DFT results

Calculations on NbVAl in Imma with PET-OMat-S (machine-learned potential) yield a lowest optical phonon frequency at Γ (imaginary shown as negative) of 101.7 cm^-1.
Calculations on TiNb3C2 in P3m1 with HSE06 yield a ΔEf of -0.7 eV atom⁻¹.